Simulation summary

## amorphous Ga-Zn-O with Ga:Zn = 1:5, Ga atom (with a share of the trapped electrons; neighbours O at 1.87, 1.89 and 1.89 Å; nearest metal Zn at 2.41 Å; 1.49 Å from the defect) at an O vacancy with one H 2.3 Å away (charge -1; as H on metal; the missing O was bonded to 1 Ga and 3 Zn; the metals nearest to the vacant site are Zn at 1.3 Å, Ga at 1.5 Å, Zn at 2.0 Å, Zn at 2.4 Å and Zn at 3.5 Å)
HSE06 ΔSCF on r2SCAN geometries results
remark: not checked against measurements; a learned potential made the glass; metals trap two of the electrons, and in HSE06 such forms are almost never as stable as charge +1; without the cell's charged background, about 0.2 eV higher per unit of positive charge
ΔEB(Ga 2p) with respect to the pristine-film Ga average: -0.82 eV